Calculations on niobium vanadium oxide (Nb7V2O10) (No. 123) (gap: HSE06, wavelength: 310, period: 100, width: 30, height: 150) with r2SCAN+U, with independent particles yield an index of refraction of the film at 310 nm of 2.09 and an Im(ñ) of the film at 310 nm of 1.67.